| Compound | Symmetry | System | lab value | Method | Remark | Formation energy [eV per atom] |
|---|---|---|---|---|---|---|
| TiNiCd | P-62m | - | - | LDA | doubtful: it includes the strain energy of another functional's geometry | -0.11 |
| In2Ga3AlAs6 | Cm | - | - | PET-MAD-S 1.6 (machine-learned potential) | - | -0.43 |
| Bi2GeSb2Te7 | P3m1 | - | - | LDA | doubtful: it includes the strain energy of another functional's geometry | -0.13 |
| LiGaSSe | Pmn21 | - | - | BLYP | doubtful: it includes the strain energy of another functional's geometry | -0.92 |
| HfO2 | Pbca | - | HfO2 (phase not stated): formation enthalpy = -1145 kJ/mol (298 K) | vdW-DF-cx | doubtful: it includes the strain energy of another functional's geometry | -3.74 |
| S3W | P4/ncc | 2D slab, 1-layer | - | rev-vdW-DF2 | - | -0.34 |
| NbVCO | R3m | - | - | r2SCAN | - | -1.36 |
| GaInS3 | R3c | - | - | PBE | - | -0.51 |
| F3LiMg | Cmcm | - | - | PBEsol+D3(BJ) | doubtful: it includes the strain energy of another functional's geometry | -3.25 |
| ordered Zr0.5Hf0.5O2 | I41/a | - | - | PBE | doubtful: it includes the strain energy of another functional's geometry | -3.40 |
| spinel Cr2S4Zn | Fd-3m | - | - | PBE | - | -0.77 |
| Al4As2S3 | P-6m2 | - | - | PET-OMAD-S (machine-learned potential) | - | -0.50 |
| ordered Sc0.2In0.4Al0.4N | R3m | - | - | SevenNet-0+D3(BJ) (machine-learned potential) | - | -0.87 |
| Al5InN6 | Cm | - | - | PBEsol | - | -1.18 |
| ScAl3Ga4O12 | R3 | - | - | PBE | doubtful: it includes the strain energy of another functional's geometry | -2.41 |
| NbPS2Sc | R3m | - | - | PET-OMat-S (machine-learned potential) | doubtful: it includes the strain energy of another functional's geometry | -1.17 |
| Tl3VSe3S | R3m | - | - | PBEsol | - | -0.51 |
| Al2InGa3As6 | P31m | - | - | PBE | doubtful: it includes the strain energy of another functional's geometry | -0.35 |
| C2Li4N3P | Amm2 | - | - | PET-OMat-S (machine-learned potential) | - | -0.54 |
| Al5Ga | C2/m | - | - | PBE+rVV10L | doubtful: it includes the strain energy of another functional's geometry | 0.01 |
| MoN2Zr | P-6m2 | - | - | PBE | - | -0.86 |
| Ag2O8ReTc | I-4 | - | - | PBEsol | doubtful: it includes the strain energy of another functional's geometry | -1.17 |
| NiSi | Pmmn | - | NiSi (Pnma): formation enthalpy = -20.6 kcal/mol (298 K) | LDA | doubtful: it includes the strain energy of another functional's geometry | -0.54 |
| ordered SnSe0.25S1.75 | - | 2D slab | - | LDA | - | -0.45 |
| BiSbSe2Te | P2/m | sheet, 1 layer | - | PBE+D3(BJ) | - | -0.18 |
| ordered In0.8Al0.2Sb | Imm2 | - | - | PBEsol | - | -0.08 |
| NaAgSc2Se4 | P4/mmm | - | - | MS2 | doubtful: it includes the strain energy of another functional's geometry | -1.25 |
| SnCSi6 | R3m | - | - | PET-OMat-S (machine-learned potential) | - | 0.26 |
| CoNbNiSi2 | I-4m2 | - | - | SevenNet-0 (machine-learned potential) | doubtful: it relaxed to a cell whose proportions differ from the given one's by over 8% | -0.55 |
| AsIRh | P3m1 | - | - | PBE+D3(BJ) | - | -0.28 |
| ordered AlP0.4As0.6 | R3m | - | - | MACE-MPA-0+D3(BJ) (machine-learned potential) | - | -0.48 |
| Al2CHf6N | C2/m | - | - | revPBE | doubtful: it includes the strain energy of another functional's geometry | -0.75 |